First-principles data

formula; case; functional; remark; result
Mo native oxide, modeled as a-MoO3 with 4.1 OH/nm²; "reaction [C2H5O]* + MoO2Cl2 → Cl* + [C2H5O]MoO2Cl at a full inhibitor layer of ethanol (bound by EtOH + OH* → C2H5O* + H2O; 3.4 per nm²), less one molecule per cell,, lateral cell area 1.46 nm², under 10 Pa of gas"; transition-state theory on ωB97M-V//r2SCAN+rVV10; "not checked against measurements; from a constrained structure, not a true saddle; one patch of a glass that a learned potential made; the constraint may raise the top; the products lie above the transition state; with estimated vibrations"; "Arrhenius activation energy of the reaction from the adsorbed state (400 °C) 0.18 eV; log10 of the rate constant of the reaction from the adsorbed state in s⁻¹ (400 °C) 11.9; log10 of the reaction probability per collision (400 °C) -1.2"
NH2/NH-terminated amorphous Si3N4 (4.3 NH2/nm², 4.3 NH/nm²); "reaction N-[C6H12BO2]* + Hf(NMe2)4 → N-Hf(NMe2)3* + [C6H12BO2]NMe2 (Hf(NMe2)4 = tetrakis(dimethylamido)hafnium) at a full inhibitor layer of pinacolborane (bound by HBpin + H* → BC6H12O2* + H2; 1.7 per nm²), less one molecule per cell,, 1.16 nm² supercell"; r2SCAN+rVV10; "not checked against measurements; its edge-sharing tetrahedra may be unusually reactive; one patch of a glass that a learned potential made; the slab has a lower form"; "transition-state energy (relative to the separated reactants) 1.09 eV; reaction energy (from the separated reactants to the adsorbed products) 0.30 eV; reaction energy (from the separated reactants to the separated products) -0.60 eV"
Si0.5Ge0.5(100), with OH on each dimer's Si and H on its Ge, on alternate sides of the row; "reaction Ge-H* + Ru(EtCp)2 → Ge-Ru(EtCp)* + EtCpH (Ru(EtCp)2 = bis(ethylcyclopentadienyl)ruthenium) at a full inhibitor layer of (dimethylamino)trimethylsilane (bound by SiMe3(NMe2) + H* → SiC3H9* + C2H7N; 3.3 per nm²), 1.22 nm² cell, gas at 10 Pa"; transition-state theory on ωB97M-V//r2SCAN+rVV10; "not checked against measurements; a structure isn't fully relaxed; from a constrained structure, not a true saddle; one random arrangement of the alloy; with estimated vibrations"; "Arrhenius activation energy of the reaction from the adsorbed state (250 °C) 6.71 eV; log10 of the rate constant of the reaction from the adsorbed state in s⁻¹ (250 °C) -51.2; log10 of the reaction probability per collision (250 °C) -64.3"
amorphous Al2O3 with 7.2×10¹⁴ OH/cm²; "reaction O-H* + MoCl5 → O-MoCl4* + HCl at a full inhibitor layer of acetylacetone (enol) (bound by Hacac + OH* → C5H7O2* + H2O; 3.6 per nm²), less one molecule per cell,, lateral cell area 1.11 nm², under 10 Pa of gas"; transition-state theory on HSE06-D3(BJ)//r2SCAN+rVV10; "not checked against measurements; a product has no bond to the surface, and might desorb; a surface atom is drawn up, over an unknown barrier; from a constrained structure, not a true saddle; one patch of a glass that a learned potential made; the slab has a lower form; the top may be a constrained point on the way into the layer; with estimated vibrations"; "log10 of the net rate per site in s⁻¹, ignoring competing reactions (250 °C) 2.5; log10 of the net rate per site in s⁻¹, ignoring competing reactions (400 °C) 1.8; log10 of the net rate per site in s⁻¹, ignoring competing reactions (550 °C) 1.3"
amorphous HfO2 with 6.7×10¹⁴ OH/cm²; "reaction O-H* + LaCp3 → O-La(C5H5)2* + CpH (LaCp3 = tris(cyclopentadienyl)lanthanum) at a full inhibitor layer of butanethiol (bound by BuSH + OH* → C4H9S* + H2O; 3.3 per nm²), lateral cell area 1.19 nm², under 10 Pa of gas"; transition-state theory on r2SCAN+rVV10; "not checked against measurements; one patch of a glass that a learned potential made; the inhibitors move aside, over an unknown barrier; with estimated vibrations"; "log10 of the net rate per site in s⁻¹, ignoring competing reactions (150 °C) -10.0; log10 of the net rate per site in s⁻¹, ignoring competing reactions (250 °C) -8.4; log10 of the net rate per site in s⁻¹, ignoring competing reactions (350 °C) -7.4"
hydroxylated (0001) surface of wurtzite ZnO with 5.6 bridging OH groups per nm²; "reaction [C4H9S]* + MoO2Cl2 → Cl* + [C4H9S]MoO2Cl at a full inhibitor layer of butanethiol (bound by BuSH + OH* → C4H9S* + H2O; 5.5 per nm²), less one molecule per cell,, lateral cell area 1.44 nm², under 10 Pa of gas"; transition-state theory on HSE06-D3(BJ)//r2SCAN+rVV10; "not checked against measurements; from a constrained structure, not a true saddle; the polar slab has an unscreened field; the top may be a constrained point on the way into the layer; with estimated vibrations"; "Arrhenius activation energy of the reaction from the adsorbed state (400 °C) 0.66 eV; log10 of the rate constant of the reaction from the adsorbed state in s⁻¹ (400 °C) 6.2; log10 of the reaction probability per collision (400 °C) -7.9"
amorphous SiO2 with 4.1 F per nm²; reaction F* + Hf(MeCp)2Me(OMe) → OMe* + Hf(MeCp)2MeF (Hf(MeCp)2Me(OMe) = methoxo(methyl)bis(methylcyclopentadienyl)hafnium), 1.45 nm² cell, gas at 10 Pa; transition-state theory on ωB97M-V//r2SCAN+rVV10; "r2SCAN+rVV10 missed its lab check on sticking probabilities; a higher saddle may lie on the way; an unconfirmed saddle; from a constrained structure, not a true saddle; one patch of a glass that a learned potential made; the slab has a lower form"; "log10 of the reverse rate constant in s⁻¹ (250 °C) 4.2; log10 of the reaction probability per collision (250 °C) -6.2"
clean (0001) surface of ruthenium; "reaction C5H14NSi* → CH2* + C4H12NSi* at a full inhibitor layer of (dimethylamino)trimethylsilane (bound by SiMe3(NMe2) → SiC5H14N* + ½ H2; 1.9 per nm²), 1.57 nm² supercell"; r2SCAN+rVV10; "this method missed its lab check on layers' densities and losses; a lower path may exist"; activation barrier 0.25 eV